When the (10-11) surface of Ba4HfRu3O12 (R-3m) (ending in Hf over Ba, from the bulk band edges) is calculated with HSE06, the CBM depth below vacuum is 3.43 eV.

We ran r2SCAN on the (110) surface of Sc2WO6 (P42/mnm) (ending in O over 2 O, from the bulk band edges) and found that its CBM depth below vacuum is 4.60 eV.

We ran HSE06 on the (100) surface of LiTbO2 (Pnma) (ending in O over Tb, from the bulk band edges) (remark: 4f levels left out) and found that its CBM depth below vacuum is 1.28 eV.

When Ga3Ir(111) (P4_2/mnm) (terminated by half a layer of Ga, with Ga beneath, from the bulk band edges) is calculated with r2SCAN, the CBM depth below vacuum is 4.41 eV.

When C10H9AgF3N3O3S(1-12) (P-1) (terminated by 2 F, with H (out of 4 H), H, C (out of CONH), C (out of C4ON), CF, ON (out of CONS), half a layer of C4H6, CS (out of CONS), C, C3ON (out of C4ON), ONH (out of CONH), Ag, 3 H (out of 4 H) and 2 F beneath, from the bulk band edges) is calculated with HSE06, the CBM depth below vacuum is 2.46 eV.

When Mn2Na3SbO6(010) (C2/m) (NaMn-terminated, with 2 O beneath, from the bulk band edges) is calculated with r²SCAN+U, the CBM depth below vacuum is 2.09 eV.

We ran r2SCAN on the (0001) surface of Mg3Nb6O11 (P-3m1) (ending in Mg over 3 O, from the bulk band edges) and found that its CBM depth below vacuum is 2.97 eV.

We ran HSE06 on InCuGeSe4(100) (I-4) (terminated by half a layer of Se, with half a layer of Se and CuInGe beneath, from the bulk band edges) and found that its CBM depth below vacuum is 4.64 eV.